one Ti atom on free-standing monolayer 1T-PtSe2 with two Se vacancies, one in each face and as close as they can be
functional: rev-vdW-DF2 on r2SCAN+rVV10 geometries
remark: the same calculation in r2SCAN+rVV10 missed its lab check; may not be converged
saddle-point energy for passing through, measured from the free-atom limit: -6.23 eV

gas-phase oxidative addition Ru(chd)(CO)2 + HCl → RuH(chd)Cl(CO)2, chd: 1,3-cyclohexadiene
functional: ωB97X-D3(BJ)
remark: the path may end in a higher isomer of the product
q(Ru) (Hirshfeld, product): 0.31 e

F-43m 3C-SiC with 1.56% In occupancy of the Si site (7.6×10²⁰ cm⁻³), non-SOC calculation, ordered array of neutral impurities, host at its undoped r2SCAN lattice constants
functional: LAK on r2SCAN geometries
remark: not checked against measurements; its carriers are neither clearly free nor bound; the valence band edge is ill-defined
calculated average position of the spin-minority impurity-derived gap band with respect to the valence band top: 0.20 eV
calculated bottom of the in-gap minority-spin impurity band, measured from the valence band maximum: 0.09 eV
calculated minority-spin in-gap impurity band maximum above the valence band edge: 0.30 eV
minority-spin (↓) in-gap IB filling: 52 %
weight of the minority-spin in-gap impurity states on the In site: 13 %
projection of the spin-down (minority) in-gap impurity band onto the atoms adjacent to In: 30 %

gas-phase dissociative electron attachment e⁻ + SiH2(NCMe) → SiH(NCMe)⁻ + H, NCMe: acetonitrile
functional: PBE0-D3(BJ)//ωB97X-D3(BJ)
remark: not checked against measurements
thermochemical threshold at 0 K: 1.86 eV

the reaction Ru(acac)2* + H* → Ru(acac)* + Hacac* on Ru(10-15), Hacac: acetylacetone (enol), acac: acetylacetonate
functional: harmonic transition-state theory on optB88-vdW//rev-vdW-DF2
remark: the same calculation in rev-vdW-DF2 missed its lab check on barriers; close to its periodic image, so may depend on the cell's size
log10(k_f/s⁻¹) at 200 °C, per site at unit coverages: -0.1
log10(k_f/s⁻¹) at 300 °C, per site at unit coverages: 2.4
log10(k_f/s⁻¹) at 400 °C, per site at unit coverages: 4.2
base-10 logarithm of the per-site reverse rate constant in s⁻¹ at 300 °C and unit coverages: 4.3

the gas-phase ion-pair formation e⁻ + MoO2Cl2(OH2) → MoO2Cl(OH2)⁺ + Cl⁻ + e⁻
functional: PBE0-D3(BJ)//ωB97X-D3(BJ)
remark: not checked against measurements
thermochemical threshold at 0 K: 7.76 eV

Mo(110) (clean surface), ordered monolayer of the phosphonic acid C6H7O3P (R-PO(OH)2 → RPO3H* + ½ H2, R = phenyl), 4.77 molecules per square nanometre, with 2 in the computational cell
functional: BEEF-vdW on rev-vdW-DF2 geometries
remark: this kind of calculation missed its lab check; such changes were mostly too negative
ΔΦ: -2.58 eV

diamond cubic Si (Fd-3m), As on Si's site next to interstitial N, charge 0, Cs symmetry, local vibrational mode: the highest of 3
functional: r²SCAN
change in harmonic vibrational frequency on ¹⁵N labelling of the ¹⁴N atom of the defect: -27.1 cm-1

freestanding ZrO2 membrane with (111) faces and 4 cation layers, derived from the polar oIII polymorph (Pca2_1), [001] polar axis, 1×2 in-plane supercell, 1 extra O²⁻ on the positive surface and 1 missing from the negative surface per 92 Å²
functional: r2SCAN+rVV10
remark: not checked against measurements; the k-mesh can miss a band edge
IP of the P+ surface: 7.02 eV
ionization energy of the negative polar surface: 6.79 eV
electron affinity χ of the positively poled surface: 3.09 eV
electron affinity E_vac − E_C on the side with negative bound polarization charge: 2.86 eV
calculated band gap (counting any surface states): 3.9 eV

4H-silicon carbide, Au dopant on a C site, 4H host, defect with net charge +3 on the hexagonal carbon lattice site
functional: PBEsol
remark: from a small supercell, whose images affect the defect strongly
Au self-force constant along the softest principal axis: 15.6 eV/Å²
intermediate principal on-site spring constant k_mid of gold: 15.6 eV/Å²
Au self-force constant along the stiffest principal axis: 16.0 eV/Å²

amorphous HfO2 with 6.7 OH/nm², reaction Hf(NMe2)4 → HfC8H24N4(H)* (in which the surface's O-H bond parts, with what it took from the surface in brackets; Hf(NMe2)4 = tetrakis(dimethylamido)hafnium) at a full inhibitor layer of aniline (bound by aniline + OH* → C6H6N* + H2O; 4.2 per nm²), less one molecule per cell,, 1.19 nm² supercell, gas pressure 10 Pa
functional: transition-state theory on rev-vdW-DF2//r2SCAN+rVV10
remark: not checked against measurements; from a constrained structure, not a true saddle; one patch of a glass that a learned potential made; the product can fall back, so it assumes a further step that takes 1 s; with estimated vibrations
log10(r_net / s⁻¹) per site at 150 °C, competing reactions neglected: -10.4
log10(r_net / s⁻¹) per site at 250 °C, competing reactions neglected: -12.4
log10(r_net / s⁻¹) per site at 350 °C, competing reactions neglected: -13.8

the reaction COOH* → CO2* + H* on Si-terminated MnP-type RhSi(011) (axes b < a < c)
functional: rev-vdW-DF2
remark: not checked against measurements
reaction energy at infinite separation of the adsorbed species: -0.18 eV

gaseous NbCl5, name: niobium pentachloride
functional: r2SCAN-D4//ωB97X-D3(BJ)
remark: not checked against measurements
VIE: 10.58 eV
first adiabatic ionization energy: 10.01 eV
vertical electron affinity: 2.59 eV
electron affinity E(optimized neutral) − E(optimized anion): 2.95 eV
VDE of the anion: 3.06 eV

amorphous In-Ga-Zn-O (In:Ga:Zn = 1:2:1), metal atom (of those within 4 Å) whose 1s level changes most at an O vacancy (charge +2)
functional: LAK ΔSCF on r2SCAN geometries
remark: not checked against measurements; a learned potential made the glass; without the cell's charged background, about 0.2 eV higher per unit of positive charge; some sites include a lasting rearrangement of the glass
average Zn 2p binding energy shift for 5 sites occupied by Zn, with respect to the Zn average in the defect-free film: 0.50 eV
lower end of the range of Zn 2p binding-energy shifts ΔE_b at 5 Zn sites (zero at the Zn mean of the film without defects): -0.26 eV
shift in Zn 2p core-electron binding energy (ΔCEBE) from the Zn average of the film without defects, maximum of 5 zinc sites: 0.95 eV

bare TiN(100) slab, reaction MoF6 → MoF6* (between the inhibitors) at a full inhibitor layer of aniline (bound by aniline → C6H6N* + ½ H2; 4.5 per nm²), less one molecule per cell,, surface cell area 1.78 nm²
functional: r2SCAN+rVV10
remark: not checked against measurements
ΔE_rxn (separated reactants → adsorbed products): -4.78 eV

gas-phase reaction AlH2Me → AlH + CH4
functional: CCSD(T)//PBE0-D3(BJ)
remark: not checked against measurements
single-step enthalpy barrier at 298 K: 304.4 kJ mol⁻¹

halite-type Al0.67Sc0.33N with indium replacing 16.7% of the host cations, σ = 0, single SQS configuration, Al24Sc16In8N48
functional: HSE06 on r2SCAN+rVV10 geometries
remark: not checked against measurements
E_VBM − E_VBM(wurtzite), aligned at the anions: 0.83 eV
ΔE_c relative to wurtzite (anion-aligned): -0.20 eV

ionizing electron–Fe(C2H4)(CO)3 collision in the gas phase that yields the Fe(C2H4)(CO)2 cation, a neutral CO fragment and 2 free electrons
functional: r2SCAN-D4//ωB97X-D3(BJ)
remark: not checked against measurements; a ground state's spin is unsure
thermochemical threshold at 0 K: 8.77 eV

CH3NCH on the Si-terminated (111) surface of C54-phase TiSi2
functional: RPBE//rev-vdW-DF2
remark: the same calculation in rev-vdW-DF2 missed its lab check
formation energy w.r.t. CH4(g) + NH3(g) + H2(g): 2.93 eV

isolated neutral He–Sc atom pair, classical trajectories on the repulsive branch of the lowest potential curve found, He impinging on stationary Sc, laboratory impact energy
functional: scalar-relativistic r2SCAN
remark: not checked against measurements
S_n at 109 eV: 20.9 eV Å²
S_n at 327 eV: 28.4 eV Å²
S_n at 1089 eV: 34.5 eV Å²
S_n at 3267 eV: 31.7 eV Å²

the aqueous cleavage of the Si-N bond of Si(NH2)3-N(SiH3)2 (a cluster model of silicon nitride) by water (helped by NH4⁺), 3 further explicit waters, etchant at 1 mol/L, associative path
functional: ωB97M-V/SMD//B3LYP-D4
remark: this method missed its lab check
relative electronic energy of intermediate 3 (adduct, separated reactants as zero): -68.3 kJ mol⁻¹
electronic energy of the fourth transition state relative to the separated reactants (2 H transfers): -47.9 kJ/mol
E(adduct INT4) − E(separated reactants): -136.1 kJ mol⁻¹
electronic energy of the fifth transition state relative to the separated reactants (H transfer): -60.2 kJ/mol
ΔE_el(INT5, adduct) vs. separated reactants: -60.4 kJ mol⁻¹
electronic energy of the sixth transition state relative to the separated reactants (H transfer): -51.5 kJ/mol

ScBr3···SiH3 pre-reaction complex for gas-phase abstraction leading to ScBr2 + SiH3Br, in the doublet electronic state
functional: ωB97X-D3(BJ)
d(Sc–Br) for the bond broken by the reaction: 2.47 angstrom
Mayer bond order of the Sc–Br bond broken in the reaction: 0.88
Si–Br separation for the bond created by the reaction: 2.93 angstrom
MBO of the Si–Br bond that forms in the reaction: 0.26

gaseous Cu(CO)⁺, singlet, cation of: carbonylcopper
functional: ωB97X-D3(BJ)
Cu-C internuclear distance: 1.926 angstrom

aqueous cleavage of the Si-Si bond of Si(SiH3)(CH3)(OH)-SiH3 (a cluster model of silicon with carbon) by HF, 3 added explicit waters, c(etchant) = 1 mol/L, along the associative path
functional: ωB97M-V/C-PCM//B3LYP-D4
remark: this method missed its lab check; the change with temperature is unreliable
per-bond log10 TST rate (rate in s⁻¹) for 1 M etchant at T = 80 °C: -2.7

TaF5 adsorbate on the (0001) surface of α-quartz SiO2 with a geminal silanol coverage of 9.7 per nm², molecular adsorption, coverage 0.70 nm⁻²
functional: r2SCAN+rVV10
closest bonding distance of adsorbate Ta to surface O: 2.21 angstrom
closest H···F hydrogen-bonding contact, surface O-H as donor: 1.70 angstrom
largest Ta-F bond length change upon adsorption: 0.050 angstrom

gas-phase dissociative electron attachment e⁻ + ZnMe(CH2SiMe3) → ZnMe⁻ + CH2SiMe3
functional: B2GP-PLYP-D3(BJ)//ωB97X-D3(BJ)
remark: not checked against measurements
thermochemical threshold at 0 K: 2.40 eV

vanadium disilicide (P6222), H bound to the Si vacancy, H coordinated by 2 V and 1 Si
functional: r²SCAN
energy quantum of the softest of the three localised hydrogen vibrations with the host held fixed: 72 meV
second-lowest of the three local vibrational mode energies of H (host atoms fixed): 123 meV
highest H vibrational frequency ħω in the rigid-lattice approximation: 133 meV

fluorinated rutile GeO2(110) surface (5.6 terminal F/nm², 5.6 bridging F/nm²), surface F atom (bonded to 2 Ge; 0.7 Å below the surface's top heavy atom; one of 6 alike)
functional: r2SCAN on r2SCAN+rVV10 geometries
Bader effective charge of fluorine in the ground state: -0.70 e
Bader charge on core-ionised F, counting the hole's positive charge: -0.01 e

an interstitial N2 molecule in amorphous In2O3, at a site beside a void where it rests at charge 0 as an N2 molecule, with N bonded to no metal, and N bonded to no metal, Fermi level at the conduction band minimum, against N2 gas
functional: HSE06 (relaxed in HSE06)
remark: a learned potential made the glass; not checked against measurements; without dispersion; one site in one model
E_f (q = 0): 1.42 eV

gas-phase reaction Ni(NH2)⁺ → Ni + NH2⁺
functional: ωB97M-V//ωB97X-D3(BJ)
remark: not checked against measurements; the double hybrid and the other functionals disagree
energy of dissociation at 0 K: 6.37 eV

gas-phase ion-pair formation e⁻ + Ta(OEt)3 → Ta(OEt)2⁺ + OEt⁻ + e⁻
functional: ωB97M-V//ωB97X-D3(BJ)
remark: not checked against measurements; a ground state's spin is unsure; spin-contaminated
thermochemical threshold at 0 K: 9.69 eV

non-crystalline In-Ga oxide of metal composition In:Ga = 2:1, O atom (bonded to 2 In and 2 Ga at 1.90 to 2.33 Å), non-defective cell, melt-quench realization 2
functional: r²SCAN
remark: such values missed their lab check; a learned potential made the glass
NQCC C_Q for ¹⁷O: 2.28 MHz
quadrupole asymmetry parameter η: 0.87